Formula; Symmetry; Theory; Calculated smallest valence-to-conduction band gap at the same k-point [eV]; mh* (harmonic average over directions) [m_e]
MgCd3S2Se2; R3m; HSE03; 1.647; 0.389